Crystal  System  Theory  Density of states N(E) averaged over approximately E<sub>F</sub> ± 0.2 eV [states/eV per atom]
AgAl<sub>3</sub>  (11-20) surface slab, approximately 10 Å thick, with Zn on the outermost Ag sites  r2SCAN meta-GGA  0.438